LaNiSi in I4_1md, (110) face, 5.9 Å film / PW91 / work function: 2.91 eV
ZrSiTe in P4/nmm, (100) surface, 3.7 Å film / rSCAN / work function: 4.68 eV
Ba2CuO3 in Immm, (001) surface, 6.5 Å film / PBE / work function: 1.25 eV
CeAgSb2 in P4/nmm, (100) face, 6.5 Å film / PBEsol / work function: 3.98 eV
B1 LaP, (001) face, 18.1 Å film / WC / work function: 3.77 eV
SrN2 in I4/mmm, (110) surface, 13.6 Å film / PBE / work function: 1.63 eV
Nb2CN in C2/m, (100) face, 6.7 Å film / RPBE / work function: 2.94 eV
TiNbN2 in I4_1/amd, (001) face, 6.4 Å film / optB86b-vdW (remark: doubtful) / work function: 3.13 eV
B2 CoFe, (110) face, 4.0 Å film / PBEsol / work function: 4.89 eV
CoCu2 in I4/mmm, (001) face, 22.5 Å film / PBE / work function: 4.54 eV
rock-salt TaC in Fm-3m, (110) face, 11.0 Å film / r2SCAN+D3(BJ) / work function: 4.01 eV; vs experiment: TaC (Fm-3m): work function = 3.7 eV (approximate, in vacuum)
Ni3Sn2Bi2 in C2/m, (001) surface, 5.2 Å film / vdW-DF (remark: doubtful) / work function: 4.07 eV
Bi-I, (0001) face, 7.8 Å film / WC / work function: 4.02 eV; vs experiment: Bi (R-3m): work function = 4.22 eV (photoelectric)
TaNb2WO8 in Cmm2, (010) face, 10.5 Å film / r2SCAN / work function: 4.11 eV
α-LiAlO2 in R-3m, (10-10) surface, 8.2 Å film / PBE / work function: 5.99 eV
ScN, (110) film, about 10 Å thick, with Zr for the outermost Sc / LDA / work function: 3.20 eV
Ni2GeSi in Pmm2, (110) face, 9.1 Å film / r2SCAN / work function: 4.74 eV
Hf2Te3S3 in Pm, 2D sheet, 1 layer / LDA (remark: doubtful) / work function: 5.12 eV
CoB in Pnma, (100) surface, 10.2 Å film / revPBE / work function: 3.72 eV
Ta2Nb3CN4 in I4/mmm, (110) face, 8.8 Å film / r2SCAN / work function: 3.14 eV
θ-TaN, (11-20) face, 10.2 Å film / PW91 / work function: 4.04 eV; vs experiment: TaN (phase not stated): work function = 4.3 eV (film, approximate, gate metal)
IrCoGeSi, (100) surface slab, about 14 Å thick (on the ordered crystal's own axes) / PBEsol / work function: 4.73 eV
AuCuSn8 in C222, (010) face, 18.3 Å film / r2SCAN / work function: 4.11 eV
MnHgTe2 in R3m, (11-20) face, 6.8 Å film / PBE (remark: not the ground state) / work function: 4.42 eV